First-principles data

Compound, Space group, System, Theory, Remark, Result
CoFe, -, "(001) film, about 8 Å thick ({110} on the underlying cubic axes), with Ru for the outermost Fe", DFT-LDA, -, DOS near EF (about ±0.2 eV) 1.760 states/eV per atom; spin polarisation of the electronic states near the Fermi level -33.23 %; maximum site-projected spin moment 1.596 Bohr magnetons
(110) tetragonal Fe-Co-Ni-Al compound FeCoNiAl surface, P4mm, 6.1 Å thin film, DFT (PBEsol), -, DOS near EF (about ±0.2 eV) 0.516 states/eV per atom; spin polarisation of the electronic states near the Fermi level -26.90 %; maximum site-projected spin moment 2.825 Bohr magnetons
rhombohedral Ge1 Mg1 N2, R3m, -, PET-MAD-S 1.6 (machine-learned potential), -, enthalpy of formation -0.54 eV atom⁻¹
trigonal As1 O14 Sb3 Si2, P3, -, SevenNet-0 (machine-learned potential), doubtful: the cell and its end members may not have kept one structure, "E_mix (ref. SiSb2O7 and SiAs2O7, both P63/m) 5.264 meV per atom"
BaPtSb, P-6m2, "(11-20) surface, 9.2 Å film", DFT (PBE), -, average nearest-neighbor distance ⟨dNN⟩ 2.869 Å; vertical distance between the film's topmost and bottommost nuclei 7.403 Å; smallest interatomic separation 2.598 Å
HfTa2C3, I4/mmm, -, DFT-LDA, -, DOS near EF (about ±0.4 eV) 0.290 states/eV per atom
(111) diamond-cubic Ge surface, Fd-3m, "slab thickness 16.4 Å, H-passivated", DFT (PBE), -, electron affinity (EA) 3.75 eV
(010) orthorhombic Ge1 Ni1 Pd1 Si1 surface, Pmc21, 6.1 Å thin film, DFT (PBEsol), -, DOS near EF (about ±0.2 eV) 0.540 states/eV per atom
triclinic C1 Ge3 Si6 Sn2, P1, "neutral antisite C on the Ge sublattice (next to 1 C), 36-atom simulation cell", DFT (PBEsol), doubtful: the result may have an error that comes from the set-up or the analysis, average outward relaxation of the first-neighbor shell around the defect -0.439 Å
LuScO2Br2, P4mm, "sheet, 1 layer", optB88-vdW, -, theoretical smallest direct gap 3.848 eV
trigonal InAlSb2 (indium aluminum antimonide), P3m1, "neutral In vacancy defect, 36-atom simulation cell", DFT (PBEsol), -, average outward relaxation of the first-neighbor shell around the defect -0.470 Å; maximum atomic displacement in the host lattice 0.528 Å
monoclinic Ge1 Mo1 Si5 W2, Cm, "neutral Si vacancy defect (next to 1 Ge, 1 Mo, 4 Si and 4 W), 27-atom host supercell, chemical potentials taken from the elemental phases", r2SCAN meta-GGA, -, defect formation energy 2.70 eV
Ba4Ti2PtO10, Cmce, "Nb substituting for Ti, 1 in 4", r2SCAN meta-GGA, -, net spin magnetic moment per cell 1 Bohr magnetons; maximum site-projected spin moment 0.420 Bohr magnetons
monoclinic HfMoAs4 (hafnium molybdenum arsenide), Cm, "(010) surface plane, 10.1 Å thin film", DFT (PBEsol), -, workfunction 4.49 eV
monoclinic F3 O2 Ta2, C2/c, "Nb dopant on a Ta site, 1/8 substitution", DFT (PBE), -, energy of substitution -0.35 eV
rhombohedral S7 Se1 Sn4, R3m, "Sb dopant on a Sn site (next to 6 S), 1/8 substitution", SevenNet-0 (machine-learned potential), -, energy of substitution 0.73 eV